First-principles data

[r2SCAN] Ho1 Pd1 Zn1 (space group #189): mean Bader basin volume (Ho) = 16.3 Å³, mean Bader basin volume (Pd) = 23.6 Å³, mean Bader basin volume (Zn) = 17.3 Å³
[r²SCAN+U] ZnFeTi(PO4)3 (space group R3c): mean Bader basin volume (Zn) = 10.1 Å³, mean Bader basin volume (Fe) = 7.3 Å³, mean Bader basin volume (Ti) = 6.9 Å³, mean Bader basin volume (P) = 2.8 Å³, mean Bader basin volume (O) = 15.1 Å³
[r2SCAN] Ir2 Pd1 Zr3 (space group #65): mean Bader basin volume (Zr) = 13.2 Å³, mean Bader basin volume (Ir) = 23.8 Å³, mean Bader basin volume (Pd) = 20.9 Å³
[r²SCAN+rVV10] Bi2 Cs2 In2 O1 (space group #12): mean Bader basin volume (Cs) = 38.0 Å³, mean Bader basin volume (In) = 24.9 Å³, mean Bader basin volume (Bi) = 47.8 Å³, mean Bader basin volume (O) = 18.2 Å³
[r2SCAN] SrSb2O6 (space group P63/mcm): mean Bader basin volume (Sr) = 18.3 Å³, mean Bader basin volume (Sb) = 9.1 Å³, mean Bader basin volume (O) = 15.8 Å³
[r²SCAN+rVV10] Cs2 S1 Se2 Si1 (space group #12): mean Bader basin volume (Cs) = 39.7 Å³, mean Bader basin volume (Si) = 7.5 Å³, mean Bader basin volume (Se) = 44.4 Å³, mean Bader basin volume (S) = 34.8 Å³
[r2SCAN] Na2CmF6 (space group #147): mean Bader basin volume (Na) = 8.2 Å³, mean Bader basin volume (Cm) = 13.9 Å³, mean Bader basin volume (F) = 13.5 Å³
[r²SCAN+U] F3 K1 Mn1 O3 P1 (space group #14): mean Bader basin volume (K) = 19.1 Å³, mean Bader basin volume (Mn) = 7.8 Å³, mean Bader basin volume (P) = 2.8 Å³, mean Bader basin volume (O) = 15.4 Å³, mean Bader basin volume (F) = 14.5 Å³
[r2SCAN] Sr2ZnTeO6 (space group C2/m): mean Bader basin volume (Sr) = 15.8 Å³, mean Bader basin volume (Zn) = 8.4 Å³, mean Bader basin volume (Te) = 8.2 Å³, mean Bader basin volume (O) = 12.9 Å³
[r2SCAN] Ag3 Al1 Ga6 (space group #164): mean Bader basin volume (Ag) = 18.2 Å³, mean Bader basin volume (Ga) = 17.4 Å³, mean Bader basin volume (Al) = 12.4 Å³
[r²SCAN+rVV10] C30H44N2O4 (space group #2): mean Bader basin volume (C) = 8.9 Å³, mean Bader basin volume (H) = 6.6 Å³, mean Bader basin volume (O) = 15.3 Å³, mean Bader basin volume (N) = 13.4 Å³
[r2SCAN] Cs1 O7 P2 Pd1 (space group #5): mean Bader basin volume (Cs) = 37.8 Å³, mean Bader basin volume (Pd) = 14.0 Å³, mean Bader basin volume (P) = 2.9 Å³, mean Bader basin volume (O) = 17.1 Å³
[r2SCAN] LaNi3PtB (space group P6/mmm): mean Bader basin volume (La) = 19.1 Å³, mean Bader basin volume (Ni) = 12.1 Å³, mean Bader basin volume (Pt) = 19.5 Å³, mean Bader basin volume (B) = 7.9 Å³
[r2SCAN] Ca3Al2Si2 (space group Immm): mean Bader basin volume (Ca) = 15.5 Å³, mean Bader basin volume (Al) = 17.6 Å³, mean Bader basin volume (Si) = 42.6 Å³
[r2SCAN] C2 Mo1 Np1 (space group #62): mean Bader basin volume (Np) = 16.4 Å³, mean Bader basin volume (Mo) = 12.5 Å³, mean Bader basin volume (C) = 11.2 Å³
[r²SCAN+U+rVV10] CrF5 (space group P212121): mean Bader basin volume (Cr) = 5.9 Å³, mean Bader basin volume (F) = 14.1 Å³
[r2SCAN] Ba3 Mo1 O6 (space group #12): mean Bader basin volume (Ba) = 23.9 Å³, mean Bader basin volume (Mo) = 8.4 Å³, mean Bader basin volume (O) = 14.8 Å³
[r²SCAN+rVV10] C21H23NO5S (space group #1): mean Bader basin volume (C) = 9.7 Å³, mean Bader basin volume (H) = 6.5 Å³, mean Bader basin volume (O) = 15.8 Å³, mean Bader basin volume (N) = 12.1 Å³, mean Bader basin volume (S) = 27.0 Å³
[r2SCAN] Ag1 Al2 Pd1 (space group #123): mean Bader basin volume (Pd) = 22.6 Å³, mean Bader basin volume (Ag) = 21.2 Å³, mean Bader basin volume (Al) = 8.3 Å³
[r2SCAN] Co3 Mg1 Si7 (space group #167): mean Bader basin volume (Mg) = 5.5 Å³, mean Bader basin volume (Co) = 13.9 Å³, mean Bader basin volume (Si) = 13.2 Å³
[r2SCAN] Ca3AgAl3 (space group C2/m): mean Bader basin volume (Ca) = 16.2 Å³, mean Bader basin volume (Ag) = 33.0 Å³, mean Bader basin volume (Al) = 33.2 Å³
[r²SCAN+U] Al1 Co1 Mg14 O16 (space group #47): mean Bader basin volume (Mg) = 4.5 Å³, mean Bader basin volume (Co) = 11.0 Å³, mean Bader basin volume (Al) = 3.3 Å³, mean Bader basin volume (O) = 13.7 Å³
[r2SCAN] Cr4 Rb1 Se8 Ti1 (space group #12): mean Bader basin volume (Rb) = 27.9 Å³, mean Bader basin volume (Cr) = 10.8 Å³, mean Bader basin volume (Ti) = 10.1 Å³, mean Bader basin volume (Se) = 28.7 Å³
[r2SCAN] Al1 Ga1 Mg1 S4 (space group #74): mean Bader basin volume (Mg) = 5.3 Å³, mean Bader basin volume (Ga) = 13.0 Å³, mean Bader basin volume (Al) = 4.8 Å³, mean Bader basin volume (S) = 27.0 Å³
[r2SCAN] Au9 Ti1 (space group #12): mean Bader basin volume (Ti) = 10.0 Å³, mean Bader basin volume (Au) = 18.1 Å³
[r2SCAN] F4 Mg1 Sr1 (space group #63): mean Bader basin volume (Sr) = 17.6 Å³, mean Bader basin volume (Mg) = 4.3 Å³, mean Bader basin volume (F) = 14.8 Å³
[r2SCAN] Mg3AgAu12 (space group P4/mmm): mean Bader basin volume (Mg) = 5.6 Å³, mean Bader basin volume (Ag) = 15.4 Å³, mean Bader basin volume (Au) = 20.4 Å³
[r2SCAN] Ni5 Si4 Sr2 (space group #12): mean Bader basin volume (Sr) = 19.1 Å³, mean Bader basin volume (Ni) = 14.6 Å³, mean Bader basin volume (Si) = 18.4 Å³
[r2SCAN] Fe7 Ge1 (space group #139): mean Bader basin volume (Fe) = 11.8 Å³, mean Bader basin volume (Ge) = 14.6 Å³
[r2SCAN] C1 Ca10 O27 P6 (space group #1): mean Bader basin volume (Ca) = 12.0 Å³, mean Bader basin volume (C) = 2.7 Å³, mean Bader basin volume (P) = 2.7 Å³, mean Bader basin volume (O) = 14.9 Å³
[r2SCAN] Ca2 In3 Ni1 (space group #25): mean Bader basin volume (Ca) = 14.8 Å³, mean Bader basin volume (Ni) = 23.2 Å³, mean Bader basin volume (In) = 31.5 Å³
[r2SCAN] TlGeAsO6 (space group P312): mean Bader basin volume (Tl) = 15.3 Å³, mean Bader basin volume (Ge) = 6.0 Å³, mean Bader basin volume (As) = 5.8 Å³, mean Bader basin volume (O) = 12.1 Å³